Q: What does harmonic transition-state theory on r2SCAN+rVV10//rev-vdW-DF2 give for the reaction Al(acac)(CH3)2* → Al(CH3)2* + acac* on Mo(111) (acac: acetylacetonate) (remark: the same calculation in rev-vdW-DF2 missed its lab check on barriers; the barrier may be far too high, as the path may not begin at the reactant's lowest pose)?
A: The log10 of the rate constant of the forward reaction in s⁻¹ at 200 °C is 7.7, the log10 of the rate constant of the forward reaction in s⁻¹ at 300 °C is 8.6, the log10 of the rate constant of the forward reaction in s⁻¹ at 400 °C is 9.2, the log10(k<sub>rev</sub>/s⁻¹) at 300 °C, per site at unit coverages is 4.3 and the log10 of the reactive sticking probability at 300 °C is 0.0.

Q: What does harmonic transition-state theory on rev-vdW-DF2 give for the reaction Ru(Me-amd)2(CO)2* → Ru(CH3NC(CH3)NCH2)(Me-amd)(CO)2* + H* on Ru(10-11) (Me-amd: N,N'-dimethylacetamidinate) (remark: this method missed its lab check on barriers)?
A: The log10 of the rate constant of the forward reaction in s⁻¹ at 200 °C is 9.3, the log10 of the rate constant of the forward reaction in s⁻¹ at 300 °C is 9.7, the log10 of the rate constant of the forward reaction in s⁻¹ at 400 °C is 10.1, the log10(k<sub>rev</sub>/s⁻¹) at 300 °C, per site at unit coverages is 4.2 and the log10 of the reactive sticking probability at 300 °C is 0.0.